Simulation summary

According to DFT-r2SCAN, Cr2Ni3B6 (Amm2, No. 38) has an elastic constant (C11) of 335 GPa, an elastic constant (C12) of 134 GPa, an elastic constant (C13) of 180 GPa, an elastic constant (C22) of 500 GPa, an elastic constant (C23) of 156 GPa and an elastic constant (C33) of 525 GPa. According to DFT-r2SCAN, BaZn2AlSi (Imm2, No. 44) has an elastic constant (C11) of 113 GPa, an elastic constant (C12) of 33.4 GPa, an elastic constant (C13) of 42.7 GPa, an elastic constant (C22) of 95.9 GPa, an elastic constant (C23) of 37.9 GPa and an elastic constant (C33) of 98.4 GPa. At the DFT-r2SCAN level, ZrTi2Ni2Pd2As4 (Pm, No. 6) shows an elastic constant (C46) of -1.8 GPa. According to r²SCAN+rVV10, CeAs (Fm-3m, No. 225) has an elastic constant (C11) of 168 GPa, an elastic constant (C12) of 11.0 GPa and an elastic constant (C44) of 33.4 GPa. At the r²SCAN+rVV10 level, C6H12FeN8O8 (P-1) shows an elastic constant (C44) of 8.1 GPa, an elastic constant (C55) of 9.6 GPa, an elastic constant (C66) of 12.6 GPa, an elastic constant (C14) of 2.5 GPa, an elastic constant (C15) of 6.8 GPa and an elastic constant (C16) of -2.5 GPa. According to DFT-r2SCAN, Pt6AuZn (P4/mmm, No. 123) has an elastic constant (C11) of 287 GPa, an elastic constant (C12) of 219 GPa, an elastic constant (C13) of 205 GPa, an elastic constant (C33) of 298 GPa, an elastic constant (C44) of 62.5 GPa and an elastic constant (C66) of 89.2 GPa. According to r²SCAN+U+rVV10, α-VTeO4 (P21/c, No. 14) has an elastic constant (C44) of 57.0 GPa, an elastic constant (C55) of 38.1 GPa, an elastic constant (C66) of 30.9 GPa, an elastic constant (C15) of -0.9 GPa, an elastic constant (C25) of 4.3 GPa and an elastic constant (C35) of -4.8 GPa. According to DFT-r2SCAN, YPt5Ge2 (Immm, No. 71) has an elastic constant (C44) of 48.8 GPa, an elastic constant (C55) of 69.0 GPa and an elastic constant (C66) of 46.8 GPa. At the DFT-r2SCAN level, TaIr3Ga2 (P4/mmm, No. 123) shows an elastic constant (C11) of 457 GPa, an elastic constant (C12) of 158 GPa, an elastic constant (C13) of 199 GPa, an elastic constant (C33) of 394 GPa, an elastic constant (C44) of 127 GPa and an elastic constant (C66) of 96.3 GPa. According to DFT-r2SCAN, MgAg4In (C2/m, No. 12) has an elastic constant (C11) of 149 GPa, an elastic constant (C12) of 75.8 GPa, an elastic constant (C13) of 32.4 GPa, an elastic constant (C22) of 115 GPa, an elastic constant (C23) of 72.8 GPa and an elastic constant (C33) of 152 GPa. According to DFT-r2SCAN, ScNiRu (Imma, No. 74) has an elastic constant (C11) of 245 GPa, an elastic constant (C12) of 134 GPa, an elastic constant (C13) of 131 GPa, an elastic constant (C22) of 302 GPa, an elastic constant (C23) of 157 GPa and an elastic constant (C33) of 234 GPa. According to DFT-r2SCAN, Pt2CuZn6 (C2/m, No. 12) has an elastic constant (C44) of 82.3 GPa, an elastic constant (C55) of 42.5 GPa, an elastic constant (C66) of 76.7 GPa, an elastic constant (C15) of 10.8 GPa, an elastic constant (C25) of 4.5 GPa and an elastic constant (C35) of -18.1 GPa. According to DFT-r2SCAN, ScV2Ga4 (I4/mmm, No. 139) has an elastic constant (C11) of 213 GPa, an elastic constant (C12) of 96.2 GPa, an elastic constant (C13) of 43.1 GPa, an elastic constant (C33) of 204 GPa, an elastic constant (C44) of 77.6 GPa and an elastic constant (C66) of 122 GPa. At the DFT-r2SCAN level, TbCoGa (Pnma, No. 62) shows an elastic constant (C11) of 120 GPa, an elastic constant (C12) of 47.0 GPa, an elastic constant (C13) of 57.3 GPa, an elastic constant (C22) of 118 GPa, an elastic constant (C23) of 82.9 GPa and an elastic constant (C33) of 137 GPa. According to r²SCAN+rVV10, CuC10N4H4S4Cl2 (P-1) has an elastic constant (C44) of 14.8 GPa, an elastic constant (C55) of 10.7 GPa, an elastic constant (C66) of 10.1 GPa, an elastic constant (C14) of -0.7 GPa, an elastic constant (C15) of 1.4 GPa and an elastic constant (C16) of -1.2 GPa. At the DFT-r2SCAN level, FeRh5Zn2 (I4/mmm, No. 139) shows an elastic constant (C11) of 314 GPa, an elastic constant (C12) of 154 GPa, an elastic constant (C13) of 185 GPa, an elastic constant (C33) of 265 GPa, an elastic constant (C44) of 136 GPa and an elastic constant (C66) of 122 GPa. According to DFT-r2SCAN, La(SeO4)F (C2/m, No. 12) has an elastic constant (C44) of 7.1 GPa, an elastic constant (C55) of 22.2 GPa, an elastic constant (C66) of 3.3 GPa, an elastic constant (C15) of 8.8 GPa, an elastic constant (C25) of -3.1 GPa and an elastic constant (C35) of 4.6 GPa. At the r²SCAN+U level, BiCrF6 (R-3, No. 148) shows an elastic constant (C11) of 38.9 GPa, an elastic constant (C12) of -5.5 GPa, an elastic constant (C13) of 19.3 GPa, an elastic constant (C33) of 62.5 GPa, an elastic constant (C44) of 38.7 GPa and an elastic constant (C14) of -17.5 GPa. According to r²SCAN+rVV10, As2TeSe2 (R-3m, No. 166) has an elastic constant (C11) of 106 GPa, an elastic constant (C12) of 30.3 GPa, an elastic constant (C13) of 21.8 GPa, an elastic constant (C33) of 39.1 GPa, an elastic constant (C44) of 21.5 GPa and an elastic constant (C14) of -9.7 GPa. At the DFT-r2SCAN level, Pt5PbSi (P4/mmm, No. 123) shows an elastic constant (C11) of 278 GPa, an elastic constant (C12) of 209 GPa, an elastic constant (C13) of 140 GPa, an elastic constant (C33) of 272 GPa, an elastic constant (C44) of 45.8 GPa and an elastic constant (C66) of 122 GPa. At the DFT-r2SCAN level, Nb6InSn (Amm2) shows an elastic constant (C11) of 284 GPa, an elastic constant (C12) of 144 GPa, an elastic constant (C13) of 79.8 GPa, an elastic constant (C22) of 215 GPa, an elastic constant (C23) of 116 GPa and an elastic constant (C33) of 268 GPa. According to DFT-r2SCAN, Sc4Ir2Al (R-3m, No. 166) has an elastic constant (C11) of 161 GPa, an elastic constant (C12) of 109 GPa, an elastic constant (C13) of 88.3 GPa, an elastic constant (C33) of 174 GPa, an elastic constant (C44) of 47.2 GPa and an elastic constant (C14) of 5.2 GPa. According to DFT-r2SCAN, Ta4Co2N (Fd-3m, No. 227) has an elastic constant (C11) of 411 GPa, an elastic constant (C12) of 186 GPa and an elastic constant (C44) of 126 GPa. According to DFT-r2SCAN, Zr2PbC (P63/mmc) has an elastic constant (C11) of 233 GPa, an elastic constant (C12) of 77.8 GPa, an elastic constant (C13) of 69.9 GPa, an elastic constant (C33) of 222 GPa and an elastic constant (C44) of 73.4 GPa.